{"compound": "bare Rh(111)", "system": "band of the O-C stretch of CH3 bonded to O (one mode per cell) at the reacting site before the step OMe* + H* → MeOH (earlier: MeOH dissociates at a bond to H), 1.0 nm² cell", "method": "DFT (PBEsol)", "remark": "not checked against measurements", "absolute IR intensity A per cell (E-field perpendicular to the surface) [km/mol]": 47}
{"compound": "GaN (gallium nitride)", "system": "zinc–vacancy complex (Zn_Ga–Va_Ga), total magnetic moment 2 μB for q = -2 and 1 μB for q = -3, metastable configuration at q = -3", "method": "HISS", "remark": "the pair isn't bound at some charges; such barriers missed their lab check, and real ones can be far lower", "classical electron-capture energy barrier from the crossing of the configuration-coordinate curves, initial charge -2 [eV]": 0.14, "E_b (Marcus), electron capture, q = -2 [eV]": 0.16, "Marcus activation energy for hole capture by the defect in charge state -3 [eV]": 1.32}
{"compound": "wurtzite AlN", "space_group": "P63mc", "system": "B on Al's site next to Zr on Al's site, in its lowest form at each charge", "method": "HSE06 hybrid DFT", "remark": "it may have changed its form; not checked against measurements", "change in defect formation energy at -2% biaxial strain in the (001) plane for charge state -1, with the Fermi level at the VBM [meV]": 384}
{"compound": "β-Ga2O3 (C2/m) with I on 5.56% of the O sites (3.2×10²¹ cm⁻³)", "system": "periodic array of neutral dopants, site beside 3 Ga (1 of them tetrahedral), at the undoped r2SCAN lattice, no spin-orbit coupling", "method": "HSE06 on r²SCAN geometries", "remark": "not checked against measurements; the valence band edge is ill-defined", "doping-induced shift of the lowest sublevel of the split valence band edge [eV]": -0.262, "spectral weight in the lowest-energy level arising from valence band edge splitting [%]": 53, "energy shift upon doping of the second-lowest component of the split valence band maximum [eV]": 1.293, "Bloch spectral weight of the second level of the split VBM in order of increasing energy [%]": 23}